Calculated properties

CCSD(T)//ωB97X-D3(BJ) run on gas-phase formation of SiH2(NH2)2 and HI from SiH2INH2 and NH3 by protonolysis (remark: the same calculation in ωB97M-V missed its lab check on activation energies; a lower saddle may exist; its basis overbinds saddles with such heavy atoms, so the barrier is probably too low) finished: 298 K enthalpy of the transition structure for elementary step 2 of 2 on the singlet PES relative to infinitely separated reactants = 6.8 kJ/mol
PW6B95-D3(BJ)//ωB97X-D3(BJ) run on ligand redistribution GaH(CH3)2(g) + AlH3(g) → GaH2(CH3)(g) + AlH2(CH3)(g) (remark: not checked against measurements) finished: 298 K enthalpy of the transition structure for elementary step 2 of 2 on the singlet PES relative to infinitely separated reactants = -62.6 kJ/mol
ωB97M-V//ωB97X-D3(BJ) run on ligand redistribution IrCl3(g) + SiH(CH3)3(g) → IrHCl2(g) + SiCl(CH3)3(g) (remark: not checked against measurements; strong spin-orbit coupling is left out) finished: H(TS) − H(separated reactants) at 298 K for triplet step 2 of 2 = -97.2 kJ/mol
CCSD(T)//ωB97X-D3(BJ) run on ligand redistribution RhCl3(g) + SiH2Cl2(g) → RhHCl2(g) + SiHCl3(g) (remark: not checked against measurements; DFT didn't confirm the whole path; a ground state's spin is unsure; part of the path wasn't followed, so the barrier may be higher; its basis overbinds saddles with such heavy atoms, so the barrier is probably too low) finished: activation enthalpy ΔH‡ at 298 K relative to the separated reactants, triplet path = -35.4 kJ/mol
PBE0-D3(BJ)//ωB97X-D3(BJ) run on gas-phase silylation Ir(hfac)(CO)2 + Si2H6 → Ir(SiH3)(CO)2 + SiH3OC(CF3)(CHC(CF3)(O)), hfac: hexafluoroacetylacetonate (remark: not checked against measurements) finished: 298 K enthalpy of the transition structure for elementary step 1 of 2 on the singlet PES relative to infinitely separated reactants = 68.5 kJ/mol
ωB97M-V//ωB97X-D3(BJ) run on ligand redistribution IrCl(CO)3(g) + Si2H6(g) → IrH(CO)3(g) + SiH3SiH2Cl(g) (remark: not checked against measurements) finished: 298 K enthalpy of the transition structure for elementary step 2 of 2 on the singlet PES relative to infinitely separated reactants = 31.2 kJ/mol
ωB97M-V//ωB97X-D3(BJ) run on gas-phase ligand exchange Ru(MeCp)2 + Al(CH3)3 → Ru(MeCp)(CH3) + Al(MeCp)(CH3)2 (remark: not checked against measurements; one step's saddle wasn't found in DFT) finished: 298 K enthalpy of the transition structure for elementary step 1 of 2 on the singlet PES relative to infinitely separated reactants = 135.6 kJ/mol
PBE0-D3(BJ)//ωB97X-D3(BJ) (ωB97X-V for some structures) run on the gas-phase oxidative addition Ru(C6H6) + CH4 → RuH(C6H6)(CH3) (remark: the same calculation in ωB97M-V missed its lab check on activation energies; spin-contaminated; a lower saddle may exist; a far lower saddle may exist) finished: 298 K enthalpy of the transition structure for elementary step 2 of 2 on the singlet PES relative to infinitely separated reactants = 13.3 kJ/mol
ωB97M-V//ωB97X-D3(BJ) run on vapor-phase oxidative addition (OA) step Ru(CO)3 + GeH4 → RuH(GeH3)(CO)3 (remark: this method missed its lab check on activation energies) finished: 298 K enthalpy of the transition structure for elementary step 2 of 2 on the singlet PES relative to infinitely separated reactants = -126.0 kJ/mol
PBE0-D3(BJ)//ωB97X-D3(BJ) run on the gas-phase ligand exchange Rh(acac)(cod) + SiCl4 → Rh(cod)Cl + SiCl3OC(CH3)(CHC(CH3)(O)), acac: acetylacetonate, cod: 1,5-cyclooctadiene (remark: not checked against measurements) finished: 298 K enthalpy of the transition structure for elementary step 1 of 2 on the singlet PES relative to infinitely separated reactants = 45.4 kJ/mol
ωB97M-V//ωB97X-D3(BJ) run on gas-phase protolysis Ru(CH2CHCH2)2(cod) + HCl → Ru(CH2CHCH2)(cod)Cl + CH3CHCH2, cod: 1,5-cyclooctadiene (remark: this method missed its lab check on activation energies) finished: 298 K enthalpy of the transition structure for elementary step 1 of 2 on the singlet PES relative to infinitely separated reactants = 56.9 kJ/mol
r²SCAN-D4//ωB97X-D3(BJ) run on gas-phase ligand exchange Ir(CH2CHCHCH2)Cp + Al(CH3)3 → Ir(CH2CHCHCH2)(CH3) + Al(CH3)2Cp (remark: not checked against measurements) finished: 298 K enthalpy of the transition structure for elementary step 1 of 2 on the singlet PES relative to infinitely separated reactants = 68.6 kJ/mol
PW6B95-D3(BJ)//ωB97X-D3(BJ) run on gas-phase ligand metathesis Co(acac)2 + SiCl4 → Co(acac)Cl + SiCl3OC(CH3)(CHC(CH3)(O)), acac: acetylacetonate (remark: not checked against measurements) finished: transition-state enthalpy at 298 K relative to the separated reactants, quartet path, step 2 of 2 = -1.5 kJ/mol
PBE0-D3(BJ)//ωB97X-D3(BJ) run on the gas-phase ligand exchange Ti(N(CH3)2)2Cl2 + Al(CH3)3 → Ti(N(CH3)2)2(CH3)Cl + Al(CH3)2Cl (remark: not checked against measurements) finished: 298 K enthalpy of the transition structure for elementary step 1 of 2 on the singlet PES relative to infinitely separated reactants = -25.5 kJ/mol